{"compound": "Fe1 Mn1 O6 Sb1", "space_group": "P42nm", "method": "r2SCAN+U", "√⟨u_c²⟩ of O at 298 K [Å]": 0.061, "rms vibrational amplitude of oxygen in a direction perpendicular to c at 298 K [Å]": 0.073}
{"compound": "SiPN3", "space_group": "Cc", "method": "r2SCAN", "rms vibrational amplitude of N in the a direction at 298 K [Å]": 0.069, "RMS atomic displacement (N, b axis, 298 K) [Å]": 0.066, "√⟨u_c²⟩ of N at 298 K [Å]": 0.067}
{"compound": "KPrSiS4", "space_group": "P21", "method": "r2SCAN+rVV10", "rms vibrational amplitude of K in the a direction at 298 K [Å]": 0.173, "RMS atomic displacement (K, b axis, 298 K) [Å]": 0.171, "√⟨u_c²⟩ of K at 298 K [Å]": 0.127, "rms vibrational amplitude of Pr in the a direction at 298 K [Å]": 0.100, "RMS atomic displacement (Pr, b axis, 298 K) [Å]": 0.116, "√⟨u_c²⟩ of Pr at 298 K [Å]": 0.108}
{"compound": "epsilon-Cu3Sn", "space_group": "Pmmn", "method": "r2SCAN", "rms vibrational amplitude of Cu in the a direction at 298 K [Å]": 0.091, "RMS atomic displacement (Cu, b axis, 298 K) [Å]": 0.105, "√⟨u_c²⟩ of Cu at 298 K [Å]": 0.110, "rms vibrational amplitude of Sn in the a direction at 298 K [Å]": 0.085, "RMS atomic displacement (Sn, b axis, 298 K) [Å]": 0.081, "√⟨u_c²⟩ of Sn at 298 K [Å]": 0.088}
{"compound": "Ba6 S14 Zn6 Zr1", "space_group": "I4/mcm", "method": "r2SCAN+rVV10", "√⟨u_c²⟩ of S at 298 K [Å]": 0.101, "rms vibrational amplitude of sulfur in a direction perpendicular to c at 298 K [Å]": 0.109}
{"compound": "Ag3 P2 S8 Y1", "space_group": "C2/c", "method": "r2SCAN", "rms vibrational amplitude of P in the a direction at 298 K [Å]": 0.111, "RMS atomic displacement (P, b axis, 298 K) [Å]": 0.109, "√⟨u_c²⟩ of P at 298 K [Å]": 0.107, "rms vibrational amplitude of S in the a direction at 298 K [Å]": 0.131, "RMS atomic displacement (S, b axis, 298 K) [Å]": 0.128, "√⟨u_c²⟩ of S at 298 K [Å]": 0.129}
{"compound": "K1 Nd1 O3 Pd1", "space_group": "C2/m", "method": "r2SCAN", "rms vibrational amplitude of Pd in the a direction at 298 K [Å]": 0.062, "RMS atomic displacement (Pd, b axis, 298 K) [Å]": 0.056, "√⟨u_c²⟩ of Pd at 298 K [Å]": 0.084, "rms vibrational amplitude of O in the a direction at 298 K [Å]": 0.084, "RMS atomic displacement (O, b axis, 298 K) [Å]": 0.080, "√⟨u_c²⟩ of O at 298 K [Å]": 0.109}
{"compound": "Li3Ga(BO3)2", "space_group": "P-1", "method": "r2SCAN", "rms vibrational amplitude of Li in the a direction at 298 K [Å]": 0.102, "RMS atomic displacement (Li, b axis, 298 K) [Å]": 0.124, "√⟨u_c²⟩ of Li at 298 K [Å]": 0.116, "rms vibrational amplitude of Ga in the a direction at 298 K [Å]": 0.069, "RMS atomic displacement (Ga, b axis, 298 K) [Å]": 0.086, "√⟨u_c²⟩ of Ga at 298 K [Å]": 0.087}
{"compound": "O14 P4 Sn3", "space_group": "P21/c", "method": "r2SCAN", "rms vibrational amplitude of O in the a direction at 298 K [Å]": 0.118, "RMS atomic displacement (O, b axis, 298 K) [Å]": 0.121, "√⟨u_c²⟩ of O at 298 K [Å]": 0.122}
{"compound": "Al1 Lu3 O6", "space_group": "R-3", "method": "r2SCAN", "√⟨u_c²⟩ of Lu at 298 K [Å]": 0.062, "rms vibrational amplitude of lutetium in a direction perpendicular to c at 298 K [Å]": 0.057, "√⟨u_c²⟩ of Al at 298 K [Å]": 0.065, "rms vibrational amplitude of aluminum in a direction perpendicular to c at 298 K [Å]": 0.061, "√⟨u_c²⟩ of O at 298 K [Å]": 0.074, "rms vibrational amplitude of oxygen in a direction perpendicular to c at 298 K [Å]": 0.069}
{"compound": "Be3 O4 Sr1", "space_group": "P-62c", "method": "r2SCAN", "√⟨u_c²⟩ of Sr at 298 K [Å]": 0.068, "rms vibrational amplitude of strontium in a direction perpendicular to c at 298 K [Å]": 0.079, "√⟨u_c²⟩ of Be at 298 K [Å]": 0.074, "rms vibrational amplitude of beryllium in a direction perpendicular to c at 298 K [Å]": 0.068, "√⟨u_c²⟩ of O at 298 K [Å]": 0.088, "rms vibrational amplitude of oxygen in a direction perpendicular to c at 298 K [Å]": 0.073}
{"compound": "Si2 Ti3", "space_group": "P4/mbm", "method": "r2SCAN", "√⟨u_c²⟩ of Ti at 298 K [Å]": 0.067, "rms vibrational amplitude of titanium in a direction perpendicular to c at 298 K [Å]": 0.061, "√⟨u_c²⟩ of Si at 298 K [Å]": 0.068, "rms vibrational amplitude of silicon in a direction perpendicular to c at 298 K [Å]": 0.061}
{"compound": "Ru1 Si1 Ti1", "space_group": "Pnma", "method": "r2SCAN", "rms vibrational amplitude of Si in the a direction at 298 K [Å]": 0.072, "RMS atomic displacement (Si, b axis, 298 K) [Å]": 0.063, "√⟨u_c²⟩ of Si at 298 K [Å]": 0.076}
{"compound": "F6 Mg1 Zn2", "space_group": "P42/mnm", "method": "r2SCAN", "√⟨u_c²⟩ of Mg at 298 K [Å]": 0.075, "rms vibrational amplitude of magnesium in a direction perpendicular to c at 298 K [Å]": 0.085, "√⟨u_c²⟩ of Zn at 298 K [Å]": 0.074, "rms vibrational amplitude of zinc in a direction perpendicular to c at 298 K [Å]": 0.087, "√⟨u_c²⟩ of F at 298 K [Å]": 0.089, "rms vibrational amplitude of fluorine in a direction perpendicular to c at 298 K [Å]": 0.107}
{"compound": "V4Co5Sb5", "space_group": "I-4", "method": "r2SCAN", "√⟨u_c²⟩ of V at 298 K [Å]": 0.064, "rms vibrational amplitude of vanadium in a direction perpendicular to c at 298 K [Å]": 0.065, "√⟨u_c²⟩ of Co at 298 K [Å]": 0.064, "rms vibrational amplitude of cobalt in a direction perpendicular to c at 298 K [Å]": 0.065, "√⟨u_c²⟩ of Sb at 298 K [Å]": 0.065, "rms vibrational amplitude of antimony in a direction perpendicular to c at 298 K [Å]": 0.065}
{"compound": "Al1 B1 O4 Sn1", "space_group": "Pnma", "method": "r2SCAN", "rms vibrational amplitude of B in the a direction at 298 K [Å]": 0.073, "RMS atomic displacement (B, b axis, 298 K) [Å]": 0.062, "√⟨u_c²⟩ of B at 298 K [Å]": 0.072, "rms vibrational amplitude of O in the a direction at 298 K [Å]": 0.082, "RMS atomic displacement (O, b axis, 298 K) [Å]": 0.063, "√⟨u_c²⟩ of O at 298 K [Å]": 0.077}